First-principles data

amorphous In-Ga-Zn oxide (In:Ga:Zn = 1:1:4), O atom (bonded to 4 Zn; 2.99 Å from the defect) at an O vacancy holding one H (charge -1; as H on metal; the missing O was bonded to 4 Zn; nearest metals Zn at 1.5 Å, Zn at 1.7 Å, In at 2.1 Å, Zn at 2.7 Å and Zn at 3.3 Å) | DFT (r2SCAN) (remark: not checked against measurements; a learned potential made the glass; it may ionize in a larger cell; metals trap two of the electrons, and in HSE06 such forms are almost never as stable as charge +1; without the cell's charged background, about 0.2 eV higher per unit of positive charge; with the core hole its sign may differ) | O 1s binding energy shift without final-state effects, relative to the O average in the defect-free film: 0.06 eV | initial-state chemical shift of the O 1s XPS binding energy from the same atom's defect-free value: 0.06 eV
3C-SiC, calcium substitutional on silicon, charge -1, 1 unpaired electron, no free-carrier scattering, 1e20 defects/cm³ | r2SCAN + T-matrix and Boltzmann transport (remark: this method missed its lab check on dopants that give free carriers; the defect's scattering is probably a little low; leaves out scattering by the defect's spin or reorientation; may not be converged in the phonon mesh) | phonon thermal conductivity at 200 K: 314 W/(m K) | phonon thermal conductivity at 400 K: 174 W/(m K) | phonon thermal conductivity at 600 K: 124 W/(m K)
gas-phase dissociative electron attachment e⁻ + SnMeCl2 → SnCl2⁻ + CH3 | ωB97M-V//ωB97X-D3(BJ) (remark: not checked against measurements) | thermochemical threshold at 0 K: -0.62 eV
β-Si3N4(0001) with 6.0 NH2 and 6.0 NH per nm², reaction N-MoCl4* + NH3 → N-MoCl3(NH2)* + HCl (co-reactant's ligand exchange; following N-H* + MoCl5 → N-MoCl4* + HCl; the grafted Mo is bonded to one N of the surface; one surface proton has also moved), 1.50 nm² cell | transition-state theory on r2SCAN+rVV10 (remark: this method missed its lab check on barriers; the products lie above the transition state) | lg(r/s⁻¹) per free surface site, gas → TS, 1 Torr, 200 °C: -1.4 | lg(r/s⁻¹) per free surface site, gas → TS, 1 Torr, 300 °C: -0.5 | lg(r/s⁻¹) per free surface site, gas → TS, 1 Torr, 400 °C: 0.1 | log₁₀ of the first-order rate constant for reaction from the adsorbed state, in s⁻¹, at 100 °C: -3.2 | log₁₀ of the first-order rate constant for reaction from the adsorbed state, in s⁻¹, at 200 °C: 0.3 | log₁₀ of the first-order rate constant for reaction from the adsorbed state, in s⁻¹, at 300 °C: 2.6
substitutional Ti at a lattice site 2.2 Å below the stepped Ir(211) surface | RPBE on rescaled rev-vdW-DF2 geometries (remark: the same calculation in rev-vdW-DF2 missed its lab check on pure metals) | Ti-for-Ir substitution energy vs. solid titanium and iridium: -2.91 eV | segregation energy relative to the equivalent site 4.6 Å below the surface (negative if this site is favored): -0.49 eV
Si-I, fluorine-carbon pair (F_i–C_Si), charge 0, spin 1/2, about Cs symmetry, nucleus: Si with 4 Si at 2.33 to 2.36 Å, 3.47 Å from the atom with the most spin, mean of 2 alike | hybrid DFT (HSE06) (remark: this charge is never the stable one; probably depends on the cell's size) | ∫(ρ↑ − ρ↓) dV over the atom's Voronoi cell: 0.014 electrons | s-orbital spin population in the atom's PAW sphere: 0.002 electrons | site-projected net spin of p character (PAW sphere): -0.001 electrons | atomic d spin population ρd (PAW sphere): 0.001 electrons
gas-phase ion-pair formation e⁻ + GeCl4(py) → GeCl4⁻ + pyridine⁺ + e⁻, py: pyridine | r2SCAN-D4//ωB97X-D3(BJ) (remark: not checked against measurements) | thermochemical threshold at 0 K: 6.92 eV
SiO2 on Si0.75Ge0.25(110) strained to Si, Si atom (bonded to 4 Si at 2.38 to 2.54 Å; 1.4 Å from the defect's centre; 0.3 Å into the Si0.75Ge0.25 from the interface) at an O vacancy (charge 0; 0.9 Å into the amorphous SiO2 from the interface) in a stack | HSE06 ΔSCF (remark: atoms' shifts narrowly missed their lab check; one small model of the interface; the frozen core made Si's shifts 12% too large in test molecules) | Si 2p core-level shift (CLS) referenced to the same atom in the defect-free cell: -0.60 eV
ZrB2 [P6/mmm, no. 191], vacancy-assisted nickel migration, on Zr's site, paired with a vacancy of Zr | optB86b-vdW on r2SCAN geometries (remark: not checked against measurements; may not be converged with the cell's size) | vacancy–solute binding energy, positive for attraction: -0.09 eV
gas-phase reaction Hf(CH3)2Cp2 + SiH(OSiH3)3 → HfH(CH3)2Cp + Si(OSiH3)3(cyclo[CHCHCHCHCH]), second reactant: a molecular model of a hydride; surface modeled: silica | transition-state theory with Eckart tunneling on ωB97M-V//ωB97X-D3(BJ) (remark: not checked against measurements; another of the model's groups binds in the highest saddle, which may lie too low) | high-pressure-limit log₁₀(reaction efficiency per collision) at 100 °C: -30.6 | high-pressure-limit log₁₀(reaction efficiency per collision) at 200 °C: -25.7 | high-pressure-limit log₁₀(reaction efficiency per collision) at 300 °C: -22.5 | high-pressure-limit log₁₀(reaction efficiency per collision) at 400 °C: -20.2
amorphous SiO2 (densified), one Ne atom | r2SCAN+rVV10 (remark: not checked against measurements; the glass is a bond-switching model) | median Ea for permeation (highest transition state on the easiest route through the glass vs. the free gas, n = 5 cells): 0.82 eV | zero-point-corrected permeation barrier (maximum along the most favorable pathway through the glass, referenced to the isolated gas-phase species, median of 5 simulation cells): 0.86 eV | overall diffusion barrier along the optimal minimum-energy path (MEP) through the glass, referenced to the lowest-energy site (5-cell median): 0.98 eV | zero-point-corrected migration barrier (maximum along the most favorable pathway through the glass, referenced to the deepest site, median of 5 simulation cells): 1.00 eV
F_O in amorphous In-Ga oxide (In:Ga = 3:1), charge +1, as a fluoride ion, with F bonded to Ga at 1.86 Å, In at 2.32 Å | DFT (r2SCAN) (remark: a learned potential made the glass) | harmonic frequency of the defect's highest localized mode with the host clamped: 459 1/cm | q_Bader of that F: -0.80 e
In-Ga-Zn oxide (amorphous, 2:1:1 metal atomic ratio), O atom (bonded to 2 In and 2 Ga at 1.92 to 2.29 Å), defect-free, quenched sample 7 | LAK on r2SCAN geometries (remark: such values missed their lab check; a learned potential made the glass) | ¹⁷O NMR quadrupolar coupling parameter C_Q: 2.01 MHz
surface reaction HF(ads) → F(ads) + H(ads) on Si-terminated t-WSi2(112), t = tetragonal | harmonic transition-state theory on optB88-vdW//rev-vdW-DF2 (remark: the same calculation in rev-vdW-DF2 missed its lab check on barriers) | log10 of the forward rate coefficient in s⁻¹ at 200 °C: 8.7 | log10 of the forward rate coefficient in s⁻¹ at 300 °C: 9.2 | log10 of the forward rate coefficient in s⁻¹ at 400 °C: 9.5 | log10 kb (s⁻¹ per site, unit coverages) at 300 °C: -8.5 | log10 of the reactive sticking coefficient at 300 °C: -2.5
4-formula-unit SrTiO3 perovskite supercell with 1 Zr substituted for Ti, (001) film clamped to the lattice of SrVO3, space group P4, pseudocubic axes a ≤ b | DFT (PBEsol) (remark: the same calculation in PBEsol on the r2SCAN+rVV10 structure missed its lab check; for one orientation of the dopants) | electronic contribution to the permittivity along a: 5.73 | high-frequency relative permittivity ε∞ in the b direction: 5.73 | ε∞ (E ∥ c): 5.30
amorphous ternary oxide containing gallium and zinc in a mole ratio of 1 to 1, Zn atom (bonded to 4 O; 3.05 Å from the defect) at interstitial H (charge -1; as H on metal; nearest metals Zn at 1.7 Å, Zn at 1.9 Å, Zn at 2.3 Å, Zn at 2.8 Å and Zn at 3.0 Å) | LAK on r2SCAN geometries (remark: such values missed their lab check; a learned potential made the glass; usually not the lowest form at this charge; includes a lasting rearrangement of the glass) | ⁶⁷Zn quadrupolar coupling constant C_Q: -32.5 MHz
wurtzite Ga0.75Sc0.25N with Y on 8.33% of the cation sites, stress-free, one quasi-random Ga32Sc12Y4N48 cell | r2SCAN+rVV10 (remark: not checked against measurements) | √(C33^D/ρ): 6.96 km/s
an O vacancy near the interface of amorphous SiO2 on amorphous InGaZnO4, 5.9 Å into the amorphous SiO2 from interface 2, total charge 0, reaction: Si-Si + H2O → Si-OH + H-Si | HISS + transition-state theory with a kT/h prefactor (remark: one path at one site in one model; not checked against measurements) | log10 of the zero-point-energy-corrected forward reaction frequency in Hz (s⁻¹) at 125 °C: -11.7 | log10 of the zero-point-energy-corrected forward reaction frequency in Hz (s⁻¹) at 400 °C: -1.4 | log10 of the ZPE-corrected reverse rate constant in s⁻¹ at 125 °C: -12.2 | log10 of the ZPE-corrected reverse rate constant in s⁻¹ at 400 °C: -1.7
θ-CuAl2 (101)[010] STGB containing Zn substituted for Cu, 1.08 solute atoms per nm² | DFT (r2SCAN) (remark: not checked against measurements; a lower structure of the clean boundary exists; the solute's site lies off the boundary plane) | E_seg at the most stable site vs. the same site type in bulk CuAl2 (negative if bound): -0.02 eV
the gas-phase dissociative electron attachment e⁻ + Co(C2H4) → Co⁻ + C2H4 | r2SCAN-D4//ωB97X-D3(BJ) (remark: not checked against measurements; a ground state's spin is unsure) | thermochemical threshold at 0 K: 0.20 eV
In-Ga-Zn oxide (amorphous, 1:2:1 metal atomic ratio), O atom (bonded to 3 Ga at 1.85 to 1.90 Å) (the higher in coupling of 2 such), defect-free, quenched sample 4 | LAK on r2SCAN geometries (remark: such values missed their lab check; a learned potential made the glass) | ¹⁷O NMR quadrupolar coupling parameter C_Q: 5.79 MHz
C14 WBe2 [P63/mmc, no. 194], r2SCAN structure | PBEsol + Boltzmann transport with a constant relaxation time (remark: the same calculation in r2SCAN missed its lab check on Hall coefficients for a constant mean free path; the mean Hall coefficient's sign depends on the scattering that is assumed) | ordinary low-field Hall coefficient RH for B ∥ a at 295 K (negative for electrons): -4.69 ×10⁻¹⁰ m³/C | low-field ordinary RH (295 K, H ∥ c): 0.645 ×10⁻¹⁰ m³/C | ordinary RH at 295 K (low-field limit, directional average, negative if electron-like): -2.91 ×10⁻¹⁰ m³/C
a-InGaZnO4 containing one V_O (cooling rate = 3 K/ps), 168-atom sample no. 2 | DD-PBE0 (remark: a learned potential made the glass; not checked against measurements; corrected for the glass's own relaxation) | percolation threshold energy for long-range hopping above the most stable site, charge state +2: 1.71 eV
the aqueous cleavage of the Si-O bond of Si(OH)3-OSiH3 (a cluster model of SiO2) by HF with HCl, 3 further explicit waters, etchant at 1 mol/L, its parts already together, associative path | ωB97M-V/SMD//B3LYP-D4 (remark: this method missed its lab check; in ωB97M-V/SMD it lies below a neighboring minimum, so is no barrier from that side) | ΔG‡ for Si-O bond cleavage via TS3 measured from the separated reactants at 25 °C: 30.5 kJ mol⁻¹
oxygen-doped wurtzite Al0.75Sc0.25N (6.25% of the anion sites) with 2.08% compensating cation vacancies, (0001) film at -2% biaxial strain, one quasi-random Al35Sc12N45O3 cell | DFT-LDA (remark: the same calculation in r2SCAN+rVV10 missed its lab check) | kt^2: 9.4 %
aqueous-phase reaction SiH3-SiH3 + HF2⁻ (Si–Si cleavage, Si cluster model), 3 further explicit waters, etchant at 1 mol/L, associative path | ωB97M-V/SMD//B3LYP-D4 (remark: this method missed its lab check; the change with temperature is unreliable) | maximum Gibbs energy rise from the reactants or any minimum to a later transition state at 80 °C: 96.8 kJ mol⁻¹ | log₁₀(k_TST/s⁻¹) per bond (80 °C, [etchant] = 1 M): -1.5
one In atom on free-standing monolayer 1T-PtS2 with one S vacancy in the upper face | HSE06+rVV10 on r2SCAN+rVV10 geometries (remark: not checked against measurements) | penetration barrier from above, relative to the landing site: 2.27 eV | Eb(bottom→top) through the sheet, referenced to the landing site: 1.90 eV
O migration toward the Al/Sc-terminated (111) face of Al3Sc from just beneath it, 1.1 O atoms/nm², from its most stable site up to 2.15 Å deep to that on the surface | r2SCAN+rVV10 on rescaled rev-vdW-DF2 geometries (remark: not checked against measurements) | overall activation barrier Ea (not ZPE-corrected): 0.42 eV
interstitial H in amorphous In-Ga-Zn oxide (In:Ga:Zn = 2:1:3), charge -1, as a hydroxyl whose O is bonded to Zn at 2.12 Å, In at 2.24 Å, In at 2.26 Å, with the next O 1.62 Å from H | DFT (r2SCAN) (remark: a learned potential made the glass; this method's wavenumbers just missed their lab check) | ω(O-H), harmonic stretch: 2882 1/cm | d_O-H: 1.006 angstrom | Bader charge of H: 0.61 e
gas-phase dissociative ionization e⁻ + TiCpF3 → TiF3 + Cp⁺ + 2 e⁻ | r2SCAN-D4//ωB97X-D3(BJ) (remark: not checked against measurements) | thermochemical threshold at 0 K: 11.47 eV
monoclinic HfO2 [P21/c, no. 14], sulfur substitutional on oxygen, in its lowest form at each charge | hybrid DFT (HSE06) (remark: the supercell may bias an open shell's anisotropy; not checked against measurements) | (0/-1) charge transition level above the VBM at -1.5% hydrostatic volume change: 5.631 eV | (0/-1) charge transition level above the VBM at +1.5% hydrostatic volume change: 5.521 eV | Fermi level above EV at which the stable charge state changes between 0 and -1, with -2% biaxial strain in the (001) plane: 5.648 eV | Fermi level above EV at which the stable charge state changes between 0 and -1, with +2% biaxial strain in the (001) plane: 5.512 eV | defect level E(0/-1) − Ev, uniaxially stressed along [100] to -1% strain: 5.628 eV | defect level E(0/-1) − Ev, uniaxially stressed along [100] to +1% strain: 5.510 eV
VSi2 [P6222, no. 180], H_i migration, no tunneling, in the fastest direction, along [001], under 1 bar of H2, as if the solution stayed dilute and no compound formed | r2SCAN + harmonic transition-state theory (remark: not checked against measurements) | log10 P (permeability in atoms/m/s, T = 100 °C): 0.3 | log10 P (permeability in atoms/m/s, T = 400 °C): 8.6 | log10 P (permeability in atoms/m/s, T = 800 °C): 12.5